Calculated properties

When a Ga atom (bonded to 4 O at 1.84 to 1.94 Å) in amorphous phase of In-Ga-Zn-O with 3:2:1 cation stoichiometry (defect-free quenched configuration #3) is calculated with DFT (r2SCAN) (remark: such values missed their lab check; a learned potential made the glass), the C_Q (e²qQ/h) of ⁷¹Ga is 13.3 MHz and the electric field gradient asymmetry parameter is 0.68.